Bi1 Lu1 O6 Sr2 (space group C2/m, no. 12), neutral Bi_Sr defect, vs. pure elements, 30 atoms/cell | r²SCAN | formation energy 5.04 eV
InAl3AsSb3 (space group Amm2), neutral As-on-In antisite, 32-atom cell, from the pure elements | GGA-PBEsol | formation energy 1.42 eV